PBEsol + Boltzmann transport with a constant mean free path predicts that Os2 P2 Sr1 (I4/mmm) (structure optimized with r2SCAN) (remark: not checked against measurements) has a transverse orbital magnetoresistance Δρ/ρ (averaged over three axes, with field times mean free path at 100 T nm) of 0.37 %, a transverse orbital magnetoresistance Δρ/ρ (averaged over three axes, with field times mean free path at 1000 T nm) of 20 %, a longitudinal orbital magnetoresistance Δρ/ρ (averaged over three axes, with field times mean free path at 100 T nm) of 0.052 % and a longitudinal orbital magnetoresistance Δρ/ρ (averaged over three axes, with field times mean free path at 1000 T nm) of 1.9 %.

LAK + Boltzmann transport with a constant mean free path gives antiperovskite Sc3TlC (structure optimized with r2SCAN) (remark: not checked against measurements; its Fermi surface is small, so slight doping could change this greatly) a transverse orbital magnetoresistance Δρ/ρ (averaged over three axes, with field times mean free path at 100 T nm) of 6.1 %, a transverse orbital magnetoresistance Δρ/ρ (averaged over three axes, with field times mean free path at 1000 T nm) of 220 %, a longitudinal orbital magnetoresistance Δρ/ρ (averaged over three axes, with field times mean free path at 100 T nm) of 1.6 % and a longitudinal orbital magnetoresistance Δρ/ρ (averaged over three axes, with field times mean free path at 1000 T nm) of 13 %.